Calculated properties

- CsHSe [R3m, rhombohedral]: mTASK theoretical minimum direct band gap 5.572 eV